Calculations on a copper interstitial defect in 3C-silicon carbide (defect charge +1, concentration 1e20 cm⁻³, carrier-phonon scattering not included) with r2SCAN + T-matrix and Boltzmann transport (remark: this method missed its lab check on dopants that give free carriers; the defect's scattering is probably a little low; may not be converged in the phonon mesh) yield a κ$_{lat}$ at room temperature with defect-induced IFC changes alone (defect mass set to zero) of 324 W/m-K. With PBEsol (partly with r2SCAN force constants) + T-matrix and Boltzmann transport, we obtain for a phosphorus interstitial defect in gallium(III) arsenide (GaAs) (defect charge +1, concentration 1e20 cm⁻³, carrier-phonon scattering not included) (remark: the same calculation in r2SCAN missed its lab check on dopants that give free carriers; the defect's scattering is probably a little low; from a small supercell, whose images affect the defect strongly) a lattice contribution to thermal conductivity at room temperature including boundary scattering with L$_{b}$ = 20 nm of 4.35 W/m-K, a lattice contribution to thermal conductivity at room temperature including boundary scattering with L$_{b}$ = 100 nm of 7.18 W/m-K and a lattice contribution to thermal conductivity at room temperature including boundary scattering with L$_{b}$ = 1000 nm of 9.96 W/m-K. Calculations on a potassium dopant on a gallium site in gallium(III) nitride (GaN) (charge state -2, free-carrier scattering neglected, defect concentration 1 × 10²⁰ cm⁻³, directionally averaged) with HSE06 (partly with r2SCAN force constants) + T-matrix and Boltzmann transport (remark: the same calculation in r2SCAN missed its lab check on dopants that give free carriers; the defect's scattering is probably a little low) yield a κ$_{L}$ (300 K, defect IFC perturbation only) of 90.9 W/m-K. With HSE06 (partly with r2SCAN force constants) + T-matrix and Boltzmann transport, we obtain for F on Si's site in diamond cubic Si (Fd-3m) (charge +1, F relaxed off the site, no free-carrier scattering, 1e20 defects/cm³) (remark: the same calculation in r2SCAN missed its lab check on dopants that give free carriers; from a small supercell, whose images affect the defect strongly; rough, as an atom is too loosely held to be harmonic; rough, as it relaxed to another structure than r2SCAN's; that move may be an artifact of one k-point; rough, as its distortion may be an artifact of one k-point) a lattice contribution to thermal conductivity at room temperature including boundary scattering with L$_{b}$ = 20 nm of 11.3 W/m-K, a lattice contribution to thermal conductivity at room temperature including boundary scattering with L$_{b}$ = 100 nm of 18.0 W/m-K and a lattice contribution to thermal conductivity at room temperature including boundary scattering with L$_{b}$ = 1000 nm of 22.0 W/m-K. With PBEsol (partly with r2SCAN force constants) + T-matrix and Boltzmann transport, we obtain for a silicon dopant on a hafnium site in baddeleyite-type hafnium dioxide (charge state 0, optimized geometry with off-center Si, directional average) (remark: the same calculation in r2SCAN missed its lab check; the host's anharmonic force constants fit less well than usual; rough, as an atom is too loosely held to be harmonic) a κ$_{ph}$ (T = 300 K, n$_{def}$ = 1 × 10¹⁷ cm⁻³) of 13.1 W/m-K, a lattice component of the thermal conductivity at room temperature with 1 × 10¹⁸ defects per cm³ of 12.9 W/m-K, a phonon thermal conductivity at room temperature and a defect density of 1 × 10¹⁹ cm⁻³ of 11.6 W/m-K, a lattice thermal conductivity at room temperature for a defect concentration of 1 × 10²⁰ cm⁻³ of 7.43 W/m-K and a lattice thermal conductivity at room temperature for a defect concentration of 1 × 10²¹ cm⁻³ of 2.58 W/m-K. Calculations on Si on N's site in wurtzite AlN (P63mc) (charge -1, no free-carrier scattering, 1e20 defects/cm³, averaged over directions) with r2SCAN + T-matrix and Boltzmann transport (remark: this method missed its lab check on dopants that give free carriers; the change in the bonds probably reaches beyond the atoms calculated) yield a LTC at room temperature with the defect modelled solely by its mass difference ΔM of 307 W/m-K. With HSE06 (partly with r2SCAN force constants) + T-matrix and Boltzmann transport, we obtain for a titanium dopant on a gallium site in rhombohedral indium gallium zinc oxide (ZnInGaO$_{4}$) (R3m, no. 160) (ordered structure, charge state +1, phonon-carrier scattering neglected, defect concentration 1×10²⁰ cm⁻³, directionally averaged) (remark: the same calculation in r2SCAN missed its lab check on dopants that give free carriers; the defect's scattering is probably a little low; the real, disordered material conducts heat much less well) a lattice contribution to thermal conductivity at room temperature including boundary scattering with L$_{b}$ = 20 nm of 5.70 W/m-K, a lattice contribution to thermal conductivity at room temperature including boundary scattering with L$_{b}$ = 100 nm of 10.3 W/m-K and a lattice contribution to thermal conductivity at room temperature including boundary scattering with L$_{b}$ = 1000 nm of 17.6 W/m-K. Calculations on a silicon interstitial defect in diamond (carbon) (1×10^20 uncharged defects per cm³, each with 2 unpaired electrons) with r2SCAN + T-matrix and Boltzmann transport (remark: this method missed its lab check; leaves out scattering by the defect's spin or reorientation) yield a lattice contribution to thermal conductivity at room temperature including boundary scattering with L$_{b}$ = 20 nm of 56.6 W/m-K, a lattice contribution to thermal conductivity at room temperature including boundary scattering with L$_{b}$ = 100 nm of 135 W/m-K and a lattice contribution to thermal conductivity at room temperature including boundary scattering with L$_{b}$ = 1000 nm of 247 W/m-K.